Compound & Space group & System & Theory & Remark & Result \\
\hline
RbTlI$_2$ & R3m, #160 & Hg on the Tl site ($\mathrm{Hg_{Tl}}$), substituted fraction x = 1/7 & r²SCAN+rVV10 & - & ΔE$_{sub}$ 1.7 eV \\
RbTl$_2$F$_7$ & Cmmm, #65 & (100) surface plane, film 3.4 angstroms in thickness & PBEsol & - & surface energy 0.4 J/m^2 \\
IrNi$_2$ & I4/mmm, #139 & (001) surface plane, film 20.6 angstroms in thickness & r²SCAN & - & vacuum work function 4.8 eV \\
Na$_2$IrO$_4$ & C2/m, #12 & (001) surface plane, film 15.7 angstroms in thickness & vdW-DF-cx & - & DOS within ~0.2 eV of E$_F$ 0.596 states/eV per atom; degree of spin polarisation around E$_F$ 79.80 %; maximum spin magnetic moment on a single atom 0.480 Bohr magnetons \\
Mg$_2$FeTaO$_6$ & R3, #146 & Mn on the Fe site ($\mathrm{Mn_{Fe}}$), substituted fraction x = 1/4 & PBEsol & not the ground state & ΔE$_{sub}$ -0.9 eV \\
Pb3SnS4 & Pm & - & rVV10 & - & calculated highest occupied to lowest unoccupied eigenvalue gap 0.066 eV \\
ordered Cd$_{0.5}$Hg$_{0.25}$Zn$_{0.25}$Se & Amm2, #38 & In on the Cd site ($\mathrm{In_{Cd}}$), substituted fraction x = 1/8 & r²SCAN & - & ΔE$_{sub}$ 0.8 eV \\
ordered AlP$_{0.6}$As$_{0.4}$ & Cm, #8 & (010) surface plane, film 7.8 angstroms in thickness & HSE06 & - & calculated min. direct gap 2.174 eV \\
Sr$_2$Mg$_5$In$_3$ & C222, #21 & - & PBEsol & - & DOS within ~0.4 eV of E$_F$ 0.463 states/eV per atom \\
D022 vanadium trialuminide & - & Zn on the Al site ($\mathrm{Zn_{Al}}$) (site 2 of 2), substituted fraction x = 1/27 & r²SCAN & - & DOS within ~0.4 eV of E$_F$ 0.298 states/eV per atom \\
CsKMgPb & Pm & Sb substituting for Pb, 1 in 12 & r²SCAN & - & unit-cell edge length a 7.421 Å; lattice constant b 6.715 Å; length of lattice vector c 7.393 Å; ⟨d$_{NN}$⟩ (dopant site, 2-fold coordination) 2.796 Å; change in average atomic volume -0.686 % \\
Hf$_2$TiGeO$_8$ & P2/m, #10 & neutral O vacancy ($\mathrm{V_{O}}$) (next to 1 Hf and 2 Ti), 24-atom cell, chemical potentials of the pure elements & SevenNet-0 (machine-learned potential) & - & defect formation energy 5.3 eV \\
TaVB$_4$ & P6/mmm, #191 & (11$\bar{2}$0) surface plane, film 9.1 angstroms in thickness & optB88-vdW & - & DOS within ~0.2 eV of E$_F$ 0.384 states/eV per atom \\
Sc$_2$Pt$_3$CuSi$_4$ & P$\bar{4}$m2, #115 & Co on the Pt site ($\mathrm{Co_{Pt}}$) (12-fold site), substituted fraction x = 1/12 & MACE-MPA-0 (machine-learned potential) & - & ΔE$_{sub}$ 0.9 eV \\
SrMg2Ti2O7 & Imm2 & - & HSE06 & - & calculated widest band gap in the vicinity of the Fermi level 3.767 eV; calculated highest occupied to lowest unoccupied eigenvalue gap 3.767 eV \\
Fe$_4$CoGe$_2$ & R$\bar{3}$m, #166 & - & HSE06 & - & DOS within ~0.4 eV of E$_F$ 0.278 states/eV per atom; degree of spin polarisation around E$_F$ -30.82 %; maximum spin magnetic moment on a single atom 2.995 Bohr magnetons \\
In$_3$Ga$_3$N$_5$As & Cm, #8 & S on the N site ($\mathrm{S_{N}}$) (site 4 of 5), substituted fraction x = 1/15 & LDA & - & DOS within ~0.4 eV of E$_F$ 0.109 states/eV per atom \\
Nb$_4$Mo & I4/m, #87 & (100) surface plane, film 10.9 angstroms in thickness & HISS & doubtful: it includes the strain energy of another functional's geometry & surface energy 2.9 J/m^2 \\
Ba$_3$ZrCr$_2$O$_9$ & P$\bar{3}$m1, #164 & neutral Li interstitial ($\mathrm{Li_{i}}$), 30-atom simulation cell & r²SCAN & - & greatest distance moved by any host atom 0.354 Å \\
CeFe4B4 & P42/n & - & r²SCAN & - & unit-cell edge length a 6.964 Å; length of lattice vector c 3.779 Å \\
CaLa$_2$CoBi & P2/m, #10 & Ce on the La site ($\mathrm{Ce_{La}}$), substituted fraction x = 1/12 & MACE-MPA-0 (machine-learned potential) & - & ΔE$_{sub}$ -0.1 eV \\
Y6RhZn5 & Cmmm & (010) surface, 7.4 Å film & HISS & - & DOS within ~0.2 eV of E$_F$ 0.653 states/eV per atom \\
Cr$_3$B$_2$ & P4/mbm, #127 & neutral Cr-on-B antisite ($\mathrm{Cr_{B}}$), 30-atom simulation cell & MVS & - & DOS within ~0.4 eV of E$_F$ 0.761 states/eV per atom \\
K$_2$NaMnCl$_6$ & I4/m, #87 & - & DD-PBE0 & doubtful & calculated widest band gap in the vicinity of the Fermi level 2.691 eV \\
MgLaPdSi2 & I-4m2 & (100) surface, 12.5 Å film & optB88-vdW & - & vacuum work function 3.9 eV \\
CaZrP & P4/nmm, #129 & (100) surface plane, film 10.3 angstroms in thickness & MGGAC & - & vacuum work function 3.6 eV \\
hafnium(IV) oxide & P4$_2$/nmc, #137 & Bi on the Hf site ($\mathrm{Bi_{Hf}}$), substituted fraction x = 1/16 & r²SCAN+D3(BJ)-ATM & - & total spin magnetic moment of the cell 1 Bohr magnetons; maximum spin magnetic moment on a single atom 0.157 Bohr magnetons \\
Hf13Re2Te10 & I4 & far pair & r²SCAN+rVV10 & - & minimum Re–Re separation 5.896 Å \\
LaScTiIr$_2$ & I$\bar{4}$m2, #119 & - & MACE-MPA-0 (machine-learned potential) & without LO-TO splitting & highest-frequency Γ mode without LO–TO splitting 267 cm^-1 \\
double perovskite In$_2$MnNiO$_6$ & - & (010) surface plane, film 8.0 angstroms in thickness & r²SCAN+rVV10 & - & calculated band gap 1.1 eV \\
AuSb & Fm$\bar{3}$m, #225 & (110) surface plane, film 6.0 angstroms in thickness & PBEsol & - & DOS within ~0.2 eV of E$_F$ 0.550 states/eV per atom \\
Sc$_2$GeSe$_4$ & I4$_1$/amd, #141 & Pb on the Ge site ($\mathrm{Pb_{Ge}}$), substituted fraction x = 1/4 & r²SCAN & - & unit-cell edge length a 8.054 Å; length of lattice vector c 11.42 Å; ⟨d$_{NN}$⟩ (dopant site, 4-fold coordination) 2.823 Å; change in average atomic volume 2.521 % \\